* YTh3P7Cl (space group Pm), mid pair: r2SCAN meta-GGA d_min(Cl–Cl) 3.921 angstrom
* Y6O8Cl (space group P1), close dopant pair: GGA-PBE d_min(Cl–Cl) 3.186 angstrom
* Se8Cl (space group P1), close pair: GGA-PBE d_min(Cl–Cl) 3.586 angstrom